{"compound": "bare Ru(0001)", "system": "reaction Hf(NEtMe)4 → C12H31HfN4* + H* (by C-H scission; Hf(NEtMe)4 = tetrakis(ethylmethylamido)hafnium) at a full inhibitor layer of (dimethylamino)trimethylsilane (bound by SiMe3(NMe2) → SiC5H14N* + ½ H2; 1.9 per nm²), less one molecule per cell,, 1.57 nm² cell, gas at 10 Pa", "method": "transition-state theory on rev-vdW-DF2//r²SCAN+rVV10", "remark": "not checked against measurements; an unconfirmed saddle; assumes that the H is carried off; the inhibitors move aside, over an unknown barrier; with estimated vibrations", "log10 of the net rate per site in s⁻¹, ignoring competing reactions (150 °C)": 4.1, "log10 of the net rate per site in s⁻¹, ignoring competing reactions (250 °C)": 4.1, "log10 of the net rate per site in s⁻¹, ignoring competing reactions (350 °C)": 4.0}